MACE-MPA-0 (machine-learned potential) run on Zr6C2O (P-31m) finished: lowest zone-center optical phonon frequency (negative if imaginary) = 130.8 cm^-1